Simulation summary

perovskite calcium tin oxide, Se_O center (next to 2 Ca and 2 Sn), 1 in 24 by DFT-HSE06 → substitution energy 4.80 eV
F2 H1 Li1 in R-3m, no. 166, O_F center, 1 in 16 by DFT (LDA) → M_tot per cell 1 Bohr magnetons, maximum atom-resolved spin moment 0.806 Bohr magnetons
Ir4 Si5 in P2_1/m, no. 11, Sb_Ir center (next to 3 Ir and 7 Si), 1 in 16 by r²SCAN+SOC (remark: doubtful: it includes the strain energy of another functional's geometry) → substitution energy 5.30 eV
N6 Zn1 in C2, no. 5, V_N[0] center (site 6 of 8), 42-atom cell by r²SCAN+D3(BJ)-ATM (remark: doubtful) → calculated largest spacing between adjacent energy levels near the Fermi level 1.527 eV
Mg1 S5 Te1 Zn5 in P3m1, no. 156 by DFT-PBEsol → calculated largest spacing between adjacent energy levels near the Fermi level 0.290 eV, calculated energy separation between the highest filled and lowest empty states 0.290 eV
Ag3 Au1 In2 Ni6 in P3m1, no. 156 by DFT-PBEsol → density of states within about 0.4 eV of the Fermi energy 1.084 states/eV per atom
Ag1 Cu3 Ti2 in P3m1, no. 156, (11-20) surface plane, 6.7 Å film by DFT-r2SCAN → vacuum work function 4.00 eV
Ge2 Pd1 Y1 in P2_1/m, no. 11 by N12 → density of states within about 0.4 eV of the Fermi energy 0.385 states/eV per atom
TiNi9Sb2 in P4/mmm, neutral Ti vacancy, 48-atom cell, from the pure elements by PET-OMat-S (machine-learned potential) → ΔEf 3.49 eV
Hf2Si, (10-10) film, about 12 Å thick, with Zr for the outermost Hf by DFT-r2SCAN → vacuum work function 3.74 eV
Ba2 Mg1 P2 in Ibam, no. 72, V_Mg[0] center, 30-atom cell by DFT-r2SCAN → average outward breathing displacement of the defect's nearest neighbours 0.190 Å, largest displacement of a host atom 0.519 Å
ordered Mg0.75Hg0.25Te in P-43m, no. 215, Ga_Hg center, 1 in 4 by DFT-r2SCAN → lattice constant a 6.489 Å, mean dopant-site bond length (CN = 4) 2.808 Å, volumetric strain based on volume per atom -0.104 %
Mo2 Ta1 W2 in R-3m, no. 166, (0001) surface plane, 4.6 Å film by DFT-HSE06 → calculated bandgap energy 0.00 eV
Cu1 Pd2 V1 in P4/mmm, no. 123, (110) surface plane, 3.8 Å film by DFT-PBEsol → vacuum work function 4.78 eV
Mn8 Si1 in I4/mmm, no. 139 by DFT-r2SCAN → lattice constant a 7.392 Å, length of lattice vector c 3.483 Å, ρ_calc 8.159 g/cc, mean nearest-neighbour (NN) spacing 2.380 Å, mean Si–neighbor distance (12 nearest neighbors) 2.512 Å
ordered HfAs0.5P0.5 in P6_3/mmc, no. 194, (11-20) surface plane, 7.4 Å film by DFT-PBEsol → mean nearest-neighbour (NN) spacing 2.521 Å, slab thickness d between the centres of the outermost atoms 5.931 Å, minimum distance between any two atoms 2.449 Å
Ca1 Rb2 S2 Se2 Zn2 in Cm, no. 8 by TASK (remark: doubtful) → directionally averaged hole effective mass (harmonic mean) 1.013 m0
Al3 Rh1 Sn2 Y3 in P31m, no. 157 by optB88-vdW → density of states within about 0.4 eV of the Fermi energy 0.350 states/eV per atom
indium(I) selenide in C2/m, no. 12, (100) surface plane, 9.1 Å film by DFT-HSE06 → VBM depth below vacuum 4.09 eV
Bi1 Cr1 F6 in R-3, no. 148, V_Bi[0] center, 32-atom cell by DFT-PBEsol → M_tot per cell 9 Bohr magnetons, maximum atom-resolved spin moment 2.463 Bohr magnetons
ordered Cr3Sn0.75Si0.25 in Fm-3, no. 202 by HISS → atomic volume 12.4 Å3/atom
Cu1 Fe1 Hf2 in Fm-3m, no. 225, (110) surface plane, 4.5 Å film by PET-OMat-S (machine-learned potential) → surface energy per unit area 1.50 J/m2
Cu1 Pd2 Sc1 in I4/mmm, no. 139, (100) surface plane, 8.0 Å film by DFT-r2SCAN → vacuum work function 3.96 eV
Al1 Fe1 Ni1 Ti1 in F-43m, no. 216, V_Ni[0] center, 32-atom cell, from the pure elements by DFT-PBEsol → ΔEf 1.40 eV